We ran HSE06 ΔSCF on r2SCAN+rVV10 geometries on a surface Cu atom (bonded to 2 O, and to Si of the adsorbate; 0.3 Å below the adsorbate-free surface's top heavy atom) beside reacted Si2H6 (split into SiH3 (on Cu and O) and SiH3 (on Cu)) on pristine Cu₂O(111) (coverage 0.81 per nm²) (remark: its lab check passed, but had no case like this; another termination may be more stable; the surface is metastable, as it has a lower form; includes a rearrangement of the slab; other products may be lower; less sure for a transition metal in a compound) and found that its Cu 2p3/2 chemical shift referenced to the substrate's own Cu 2p3/2 line is 0.37 eV.